First-principles data

Mg₂AuInS₄ in I-42m, no. 121, +3% biaxial strain in the (001) plane | HSE06 hybrid DFT | mean atomic volume 23.6 Å^3/atom
CuNiCo₂O₄ in P2/m, no. 10 | DFT (PBEsol) (remark: doubtful: two programs disagree under PBEsol) | extinction coefficient at 589 nm 2.698 | extinction coefficient at 193 nm 1.955